Formula, Symmetry, System, Method, Remark, Result
Ti3SnSe8, P-3m1, "2D slab, 2-layer stack", PBE+D3(BJ), -, nearest-neighbor distance averaged over all atoms 2.567 Å; distance between the outermost atomic planes 9.115 Å; average layer-to-layer distance 5.953 Å
TiRuSi, -, "(001)-oriented film, thickness ≈ 7 Å, indices referred to the ordered cell, Al substituted for the outermost Si", DFT (PBE), -, nearest-neighbor distance averaged over all atoms 2.460 Å; distance between the outermost atomic planes 6.019 Å; distance from a substituted site to the nearest host atom in the film 2.471 Å
In2Bi, P-6m2, "(11-20) surface, 8.1 Å film", DFT (PBEsol), -, nearest-neighbor distance averaged over all atoms 3.117 Å; height difference between the highest and lowest nuclei in the film 5.465 Å; minimum interatomic distance 3.000 Å
Bi2Te3-type In2Te3, R-3m, "sheet, 2 layers", PBE+D3(BJ), -, nearest-neighbor distance averaged over all atoms 2.937 Å; distance between the outermost atomic planes 16.32 Å; average layer-to-layer distance 9.397 Å
K2Au3, Immm, "(100) surface plane, 9.7 Å thick film", DFT (PBEsol), -, nearest-neighbor distance averaged over all atoms 2.932 Å; height difference between the highest and lowest nuclei in the film 7.860 Å; minimum interatomic distance 2.645 Å
ordered Cd0.2Zn0.8Se, R3m, "(11-20) surface plane, 8.2 Å thick film", DFT (PBE), -, nearest-neighbor distance averaged over all atoms 2.453 Å; height difference between the highest and lowest nuclei in the film 7.122 Å; minimum interatomic distance 2.416 Å
TiAuCu2, P4/mmm, "(110) surface plane, 6.7 Å thick film", DFT (PBEsol), -, nearest-neighbor distance averaged over all atoms 2.599 Å; height difference between the highest and lowest nuclei in the film 4.442 Å; minimum interatomic distance 2.571 Å
ordered Hf0.5Zr0.5N, C2/m, "(010) surface plane, 6.4 Å thick film", DFT (PBEsol), -, nearest-neighbor distance averaged over all atoms 2.143 Å; height difference between the highest and lowest nuclei in the film 4.645 Å; minimum interatomic distance 2.101 Å
PtPdS4, P2/m, "sheet, 2 layers", rev-vdW-DF2, -, nearest-neighbor distance averaged over all atoms 2.394 Å; distance between the outermost atomic planes 7.408 Å; average layer-to-layer distance 4.908 Å
zircon-type BNbO4, -, "(110) surface plane, 8.7 Å thick film", DFT-LDA, -, nearest-neighbor distance averaged over all atoms 1.555 Å; height difference between the highest and lowest nuclei in the film 8.291 Å; minimum interatomic distance 1.445 Å
PdSeS, P2_1/c, "(010) surface plane, 11.5 Å thick film", DFT (PBEsol), -, nearest-neighbor distance averaged over all atoms 2.268 Å; height difference between the highest and lowest nuclei in the film 10.59 Å; minimum interatomic distance 2.083 Å
WGeSi, -, "(010) film, about 8 Å thick ({001} on the underlying tetragonal axes), with C for the outermost Ge", DFT (PBE), -, nearest-neighbor distance averaged over all atoms 2.305 Å; distance between the outermost atomic planes 6.674 Å; distance from a substituted site to the nearest host atom in the film 1.913 Å
NaAuSe, P6_3/mmc, "(11-20) surface plane, 4.4 Å thick film", DFT (PBEsol), -, nearest-neighbor distance averaged over all atoms 2.565 Å; height difference between the highest and lowest nuclei in the film 2.972 Å; minimum interatomic distance 2.411 Å
perovskite barium zirconium sulfide, -, "(100) surface plane, 10.8 Å thick film", DFT (PBE), -, nearest-neighbor distance averaged over all atoms 2.610 Å; height difference between the highest and lowest nuclei in the film 9.838 Å; minimum interatomic distance 2.351 Å
Al2PAs, R3m, "(11-20) surface, 4.0 Å film", DFT (PBE), -, nearest-neighbor distance averaged over all atoms 2.348 Å; height difference between the highest and lowest nuclei in the film 2.590 Å; minimum interatomic distance 2.301 Å
rock-salt titanium carbide, Fm-3m, "(001) surface plane, 6.4 Å thick film", DFT (PBEsol), -, nearest-neighbor distance averaged over all atoms 2.111 Å; height difference between the highest and lowest nuclei in the film 4.342 Å; minimum interatomic distance 2.074 Å
NaAlSSe, R3m, "(11-20) surface plane, 12.6 Å thick film", DFT-LDA, -, nearest-neighbor distance averaged over all atoms 2.457 Å; height difference between the highest and lowest nuclei in the film 11.43 Å; minimum interatomic distance 2.248 Å
HfSe, P-6m2, "(11-20) surface plane, 7.0 Å thick film", r2SCAN meta-GGA, -, nearest-neighbor distance averaged over all atoms 2.634 Å; height difference between the highest and lowest nuclei in the film 5.810 Å; minimum interatomic distance 2.597 Å
LiMg2, P-3m1, "(10-10) surface plane, 5.5 Å thick film", DFT (PBEsol), -, nearest-neighbor distance averaged over all atoms 3.013 Å; height difference between the highest and lowest nuclei in the film 3.525 Å; minimum interatomic distance 2.930 Å
TiCo, Pm-3m, "(110) surface plane, 8.3 Å thick film", DFT (PBEsol), -, nearest-neighbor distance averaged over all atoms 2.448 Å; height difference between the highest and lowest nuclei in the film 6.338 Å; minimum interatomic distance 2.347 Å
ordered Al0.5In0.5GaS3, R3, -, DFT (PBEsol), doubtful, nearest-neighbor distance averaged over all atoms 2.412 Å
HfGeN2O, Cc, "(010) surface, 12.5 Å film", DFT (PBE), -, nearest-neighbor distance averaged over all atoms 1.827 Å; height difference between the highest and lowest nuclei in the film 11.93 Å; minimum interatomic distance 1.757 Å
MnAlGe, -, "(100) film, about 10 Å thick, with Fe for the outermost Mn", DFT (PBE), -, nearest-neighbor distance averaged over all atoms 2.488 Å; distance between the outermost atomic planes 8.148 Å; distance from a substituted site to the nearest host atom in the film 2.408 Å
aluminum nitride, -, "(10-10) surface plane, 8.1 Å thick film", DFT (PBEsol), -, nearest-neighbor distance averaged over all atoms 1.829 Å; height difference between the highest and lowest nuclei in the film 6.231 Å; minimum interatomic distance 1.775 Å